DFT results

RPBE//r2SCAN+rVV10 predicts that the reaction I* + H* → HI(g) (recombinative desorption) at two bonded surface atoms (Ge-I and Sn-H) on Ge(110) with H termination away from the reaction site (1.36 nm² cell) (remark: not checked against measurements) has a reaction energy to the separated products of 1.01 eV, a ΔE_rxn (adsorbed products, before desorption) of 1.18 eV and an E_des of the gaseous product of -0.17 eV.

r2SCAN+rVV10 gives calcium and hafnium co-doped Al₀.₇₅Sc₀.₂₅N, rocksalt phase, at 8.33% and 8.33% of the cation sites, respectively (stress-free, one quasi-random Al28Sc12Hf4Ca4N48 cell) a Bader charge of Al (average) of 2.51 e, a Bader charge of Sc (average) of 1.89 e, a Bader charge of Ca (average) of 1.38 e, a Bader charge of Hf (average) of 2.40 e and a Bader charge of N (average) of -2.25 e.